First-principles data

* pyrochlore-type PTO: DFT (r2SCAN) net magnetic moment 0.0 μB per atom
* rhombohedral Tb2SnI2 (R-3m, rhombohedral): vdW-DF3-opt2 (remark: 4f moments left out) net magnetic moment 0.0 μB per atom
* orthorhombic Rb6PtTe (Amm2, orthorhombic): rev-vdW-DF2 net magnetic moment 0.0 μB per atom
* orthorhombic Tl2AgPS4 (C222, orthorhombic): rev-vdW-DF2 net magnetic moment 0.0 μB per atom